Simulation summary

crystal & symmetry & system & theory & average DOS within approximately ±0.4 eV of the Fermi level [states/eV per atom] \\
\hline
ordered Hf0.25Zr0.75 & Pmm2 & neutral Zr self-interstitial (Zr_i), supercell of 32 atoms & HSE06 hybrid DFT & 0.745 \\